HISS predicts that Al incorporated in place of trivalent Si (bonded to three O) near the interface between SiO$_{2}$ and basal-plane 4H-SiC (4.6 Å into the a-SiO$_{2}$ from interface 1, (0001) Si face of 4H-SiC in contact with SiO$_{2}$) (remark: one site in one model; a hybrid's energy for a metal is a doubtful reference; not checked against measurements) has a passivation reaction energy (negative if exothermic) exchanging atoms with fcc Al and Si (Fermi level at mid-gap of 4H-SiC) of -1.28 eV.